DFT results

crystal; case; functional; remark; result
a-SiO2 with an OH site density of 4.1 sites/nm²; "reaction O-H* + Ru(cymene)(chd) → O-Ru(chd)(cymene·H)* (Ru(cymene)(chd) = (1,3-cyclohexadiene)(p-cymene)ruthenium) at a full inhibitor layer of bis(dimethylamino)dimethylsilane (bound by SiMe2(NMe2)2 + H* → SiC4H12N* + C2H7N; 2.1 per nm²), cell footprint 1.45 nm², gas pressure set to 10 Pa"; transition-state theory on r2SCAN+rVV10; "not checked against measurements; from a constrained structure, not a true saddle; one patch of a glass that a learned potential made; the slab has a lower form; with estimated vibrations"; "log10 of the prefactor of the reaction from the adsorbed state in s⁻¹ at 250 °C 12.2; log k (base 10, k in s⁻¹) for the surface reaction from the adsorbed state at 250 °C -7.7"
Ru (0001), bare; "reaction [C5HF6O2]* + HfCp(NMe2)3 → NMe2* + [C5HF6O2]Hf(C5H5)(NMe2)2* (HfCp(NMe2)3 = (cyclopentadienyl)tris(dimethylamido)hafnium) at a full inhibitor layer of hexafluoroacetylacetone (enol) (bound by Hhfac → C5HO2F6* + ½ H2; 2.5 per nm²), cell footprint 1.57 nm², gas pressure set to 10 Pa"; transition-state theory on r2SCAN+rVV10; "not checked against measurements; from a constrained structure, not a true saddle; with estimated vibrations"; "log10 of the prefactor of the reaction from the adsorbed state in s⁻¹ at 250 °C 8.4; log k (base 10, k in s⁻¹) for the surface reaction from the adsorbed state at 250 °C -28.8"
W (110), bare; reaction Ru(tmm)(CO)3 → Ru(tmm)(CO)2* + CO* (Ru(tmm)(CO)3 = tricarbonyl(trimethylenemethane)ruthenium), cell footprint 1.13 nm², gas pressure set to 10 Pa; transition-state theory on r2SCAN+rVV10; "this method missed its lab check on sticking probabilities; the adsorbed molecule has a nearly broken bond; with estimated vibrations"; "log10 of the prefactor of the reaction from the adsorbed state in s⁻¹ at 250 °C 13.6; log k (base 10, k in s⁻¹) for the surface reaction from the adsorbed state at 250 °C 9.6"
a-HfO2 with an OH site density of 6.7 sites/nm²; "reaction O-H* + Hf(NMe2)4 → O-Hf(NMe2)3* + HNMe2 (Hf(NMe2)4 = tetrakis(dimethylamido)hafnium) at a full inhibitor layer of chlorotrimethylsilane (bound by SiMe3Cl + H* → SiC3H9* + HCl; 2.5 per nm²), less one molecule per cell,, cell footprint 1.19 nm², gas pressure set to 10 Pa"; transition-state theory on r2SCAN+rVV10; "not checked against measurements; from a constrained structure, not a true saddle; one patch of a glass that a learned potential made; with estimated vibrations"; "log10 of the prefactor of the reaction from the adsorbed state in s⁻¹ at 250 °C 9.9; log k (base 10, k in s⁻¹) for the surface reaction from the adsorbed state at 250 °C 11.3; log kb (base 10, backward reaction, s⁻¹) at 250 °C 11.4; log10 γ (γ = reaction probability per collision) at 250 °C 0.0"
amorphous Si3N4 with 4.3 NH2 and 4.3 NH per nm²; "reaction [CH3O3S]* + Hf(NMe2)4 → NMe2* + [CH3O3S]Hf(NMe2)3 (Hf(NMe2)4 = tetrakis(dimethylamido)hafnium) at a full inhibitor layer of methanesulfonic acid (bound by MeSO3H + NH2* → CH3SO3* + NH3; 3.4 per nm²), less one molecule per cell,, 1.16 nm² cell, gas at 10 Pa"; transition-state theory on r2SCAN+rVV10; "not checked against measurements; an unconfirmed saddle; its edge-sharing tetrahedra may be unusually reactive; one patch of a glass that a learned potential made; the slab has a lower form; with estimated vibrations"; "log10 of the prefactor of the reaction from the adsorbed state in s⁻¹ at 250 °C 13.1; log k (base 10, k in s⁻¹) for the surface reaction from the adsorbed state at 250 °C -3.6"
clean (100) surface of TiN; reaction acetone → C3H6O* (in which its C bonds to the surface's N), cell footprint 1.16 nm², gas pressure set to 10 Pa; transition-state theory on r2SCAN+rVV10; "this method missed its lab check on sticking probabilities; with estimated vibrations"; "log10 of the prefactor of the reaction from the adsorbed state in s⁻¹ at 250 °C 14.2; log k (base 10, k in s⁻¹) for the surface reaction from the adsorbed state at 250 °C 7.5"
Mo (110), bare; "reaction Mo(NtBu)2(NMe2)2 → Mo(NtBu)(NMe2)2* + NtBu* (Mo(NtBu)2(NMe2)2 = bis(tert-butylimido)bis(dimethylamido)molybdenum) at a full inhibitor layer of butylphosphonic acid (bound by BuPO3H2 → PC4H10O3* + ½ H2; 5.9 per nm²), cell footprint 1.54 nm², gas pressure set to 10 Pa"; transition-state theory on r2SCAN+rVV10; "not checked against measurements; a structure isn't fully relaxed; a surface atom is drawn up, over an unknown barrier; from a constrained structure, not a true saddle; its electronic state is in doubt; with estimated vibrations"; "log10 of the prefactor of the reaction from the adsorbed state in s⁻¹ at 250 °C 9.5; log k (base 10, k in s⁻¹) for the surface reaction from the adsorbed state at 250 °C -65.3"